| compound | space group | functional | formation energy [eV/atom] |
|---|---|---|---|
| monoclinic tungsten ruthenium boride (WRuB) | C2/m | DFT-r2SCAN | -0.25 |